| Formula | Space group | Case | Functional | Remark | Result | measured |
|---|---|---|---|---|---|---|
| V2ZrS5Te | P3m1 | lattice fixed to that of V2MoS5Te | HSE06+D3(BJ) | - | density of states within about 0.2 eV of the Fermi level 0.183 states/eV per atom; spin polarisation near the Fermi level 4.78 %; largest spin moment on one atom 1.117 μB | - |
| CuPO2 | I-42d | - | GGA-PBEsol | - | density of states within about 0.2 eV of the Fermi level 0.375 states/eV per atom | - |
| TiTa2Nb3 | P4/mmm | - | WC | - | density of states within about 0.2 eV of the Fermi level 1.688 states/eV per atom | - |
| L12 CoPt3 | - | - | r2SCAN+SOC | doubtful: the run may have ended in a false, metastable or unconverged electronic or spin state | density of states within about 0.2 eV of the Fermi level 1.365 states/eV per atom; largest spin moment on one atom 2.239 μB; largest orbital moment on one atom, in size 0.085 μB | ordered moment 1.64 μB (L1_2 ordered, for Co, bulk, chemically ordered, polarized neutron scattering) |